Calculated properties

crystal & system & method & remark & result \\
\hline
monoclinic hafnia & O vacancy defect neighboring a substitutional Si impurity at the Hf site, 3-fold Hf-coordinated O site, mean distance 2.08 Å, total magnetic moment 0 μB for q = +2 and 1 μB for q = +1 & HSE & one charge is never the lowest (negative U); such values missed their lab check & relaxation energy in charge state +2, from the equilibrium geometry of charge state +1 1.44 eV; mean number of phonons emitted (Huang–Rhys factor) on relaxing in charge state +2 from the charge +1 geometry 59; ħΩ (charge +2, +2/+1 configuration coordinate) 21 meV; relaxation energy in charge state +1, from the equilibrium geometry of charge state +2 1.28 eV; mean number of phonons emitted (Huang–Rhys factor) on relaxing in charge state +1 from the charge +2 geometry 51; ħΩ (charge +1, +2/+1 configuration coordinate) 21 meV \\
zincblende silicon carbide & C vacancy defect, total magnetization (μB): 0 for q = +2, 1 for q = +1 & HSE & from an extrapolated curve; such values missed their lab check & relaxation energy in charge state +1, from the equilibrium geometry of charge state +2 0.51 eV; mean number of phonons emitted (Huang–Rhys factor) on relaxing in charge state +1 from the charge +2 geometry 12 \\